DFT results

crystal; symmetry; system; method; IP [eV]
rutile GeO2; P42/mnm; (001) surface, 5.8 Å film; HSE06@PBE; 9.6